The etch step (*O)3Si(OH) + HF(g) → (*O)2SiF(OH) + *OH (HF breaking the Si-O back bond) on α-quartz SiO2(10-10) at 7.6 vicinal silanol groups/nm² (periodic slab with a lateral area of 1.31 nm²) was studied in r²SCAN+rVV10, where its length of the new Si-F bond in the product equals 1.57 Å and its length of the new O-H bond in the product equals 0.97 Å.